Simulation summary

* a-InGaZnO₄, Zn atom (bonded to 4 O; 2.97 Å from the defect) at interstitial H (charge -1; as a hydroxyl; nearest metals Ga at 2.4 Å, Ga at 2.6 Å, Zn at 2.9 Å, In at 2.9 Å and Zn at 3.0 Å): HSE06 on r2SCAN geometries (remark: such values missed their lab check; a learned potential made the glass; it may ionize in a larger cell; metals trap two of the electrons, and in HSE06 such forms are almost never as stable as charge +1; includes a lasting rearrangement of the glass) ⁶⁷Zn C_Q 27.6 MHz